Calculated properties

| crystal | method | remark | thermochemical threshold energy at 0 K [eV] |
|---|---|---|---|
| gas-phase dissociative electron attachment e⁻ + Te(NMe2)(OH) → Te(OH)⁻ + NMe2 | ωB97M-V//ωB97X-D3(BJ) | not checked against measurements | 0.16 |